Computed values

[PBE0-D3(BJ)//ωB97X-D3(BJ)] gaseous Ir(SiCl3)Cl2 (remark: strong spin-orbit coupling is left out): energy of the singlet relative to the triplet = 21.1 kJ/mol
[r2SCAN-D4//ωB97X-D3(BJ)] gaseous Ni(OOH)Cp (remark: the singlet is spin-contaminated, so the true gap may be twice this): energy of the singlet relative to the triplet = 21.1 kJ/mol
[ωB97M-V//ωB97X-D3(BJ)] gaseous MoH3Cl (remark: the singlet is spin-contaminated, so the true gap may be twice this): energy of the singlet relative to the triplet = 42.6 kJ/mol
[PBE0-D3(BJ)//ωB97X-D3(BJ)] gaseous IrHCl3I (remark: the singlet is spin-contaminated, so the true gap may be twice this; strong spin-orbit coupling is left out): energy of the singlet relative to the triplet = 5.2 kJ/mol
[ωB97M-V//ωB97X-D3(BJ)] gaseous Mo(CH2CHCHCH2)2: energy of the singlet relative to the triplet = 16.9 kJ/mol
[PW6B95-D3(BJ)//ωB97X-D3(BJ)] gaseous IrH(CH3O)Cl3 (remark: the singlet is spin-contaminated, so the true gap may be twice this; strong spin-orbit coupling is left out): energy of the singlet relative to the triplet = 15.0 kJ/mol
[ωB97M-V//ωB97X-D3(BJ)] gaseous Pt(CH3CH2O)F5 (remark: the singlet is spin-contaminated, so the true gap may be twice this; strong spin-orbit coupling is left out): energy of the singlet relative to the triplet = 2.5 kJ/mol
[PBE0-D3(BJ)//ωB97X-D3(BJ)] gaseous Mo(SiF2I)I3 (remark: the singlet is spin-contaminated, so the true gap may be twice this): energy of the singlet relative to the triplet = 52.1 kJ/mol